First-principles data

[HSE06 hybrid DFT] 2H-aluminium nitride, aluminum-site arsenic, charge -3, spin 1/2, about C1 symmetry, nucleus: N with 3 Al at 1.79 to 1.81 Å, 2.57 Å from the atom with the most spin (remark: this charge is never the stable one): smallest-magnitude principal value of the ¹⁴N hyperfine tensor = 34.1 MHz, ¹⁴N principal hyperfine coupling constant (middle by magnitude) = 34.1 MHz, ¹⁴N hyperfine A-tensor eigenvalue with the largest absolute value = 59.7 MHz, core contribution to A_iso(¹⁴N) = -8.10 MHz
[HSE06 hybrid DFT] wurtzite gallium mononitride [P6₃mc], gallium-on-nitrogen antisite, charge +2, spin 1, about C3v symmetry, nucleus: N with 4 Ga at 1.91 to 1.96 Å, 3.28 Å from the atom with the most spin, mean of 6 alike: smallest-magnitude principal value of the ¹⁴N hyperfine tensor = 5.38 MHz, ¹⁴N principal hyperfine coupling constant (middle by magnitude) = 5.41 MHz, ¹⁴N hyperfine A-tensor eigenvalue with the largest absolute value = 11.3 MHz, core contribution to A_iso(¹⁴N) = -1.83 MHz
[HSE06 hybrid DFT] β-trisilicon tetranitride, gold interstitial defect, charge 0, spin 1/2, about C3h symmetry, nucleus: N with 3 Si at 1.74 to 1.75 Å, 2.88 Å from the atom with the most spin, mean of 6 alike: smallest-magnitude principal value of the ¹⁴N hyperfine tensor = 3.29 MHz, ¹⁴N principal hyperfine coupling constant (middle by magnitude) = 3.35 MHz, ¹⁴N hyperfine A-tensor eigenvalue with the largest absolute value = 7.62 MHz, core contribution to A_iso(¹⁴N) = -1.26 MHz
[HSE06 hybrid DFT] sinoite (disilicon dinitride oxide), nitrogen-site carbon, charge 0, spin 1/2, about C1 symmetry, nucleus: N with 3 Si at 1.72 to 1.73 Å, 2.82 Å from the atom with the most spin: smallest-magnitude principal value of the ¹⁴N hyperfine tensor = 5.52 MHz, ¹⁴N principal hyperfine coupling constant (middle by magnitude) = 5.57 MHz, ¹⁴N hyperfine A-tensor eigenvalue with the largest absolute value = 10.4 MHz, core contribution to A_iso(¹⁴N) = -1.38 MHz
[HSE06 hybrid DFT] h-BN [P63/mmc], vacancy of N next to interstitial H, at the measured lattice, charge -1, spin 1/2, about Cs symmetry, nucleus: N with 3 B at 1.45 to 1.58 Å, 1.58 Å from the atom with the most spin, mean of 2 alike: smallest-magnitude principal value of the ¹⁴N hyperfine tensor = -2.25 MHz, ¹⁴N principal hyperfine coupling constant (middle by magnitude) = -3.16 MHz, ¹⁴N hyperfine A-tensor eigenvalue with the largest absolute value = -3.39 MHz, core contribution to A_iso(¹⁴N) = 0.19 MHz
[HSE06 hybrid DFT] monoclinic hafnium(IV) oxide, complex of a nitrogen interstitial defect and a nitrogen interstitial defect, charge +1, spin 1/2, about C1 symmetry, nucleus: N with 1 N at 1.31 Å, 1 O at 1.44 Å and 3 Hf at 2.31 to 2.64 Å, part of the defect, 1.31 Å from the atom with the most spin (remark: this charge is never the stable one): smallest-magnitude principal value of the ¹⁴N hyperfine tensor = 2.77 MHz, ¹⁴N principal hyperfine coupling constant (middle by magnitude) = 4.75 MHz, ¹⁴N hyperfine A-tensor eigenvalue with the largest absolute value = 56.4 MHz, core contribution to A_iso(¹⁴N) = -15.9 MHz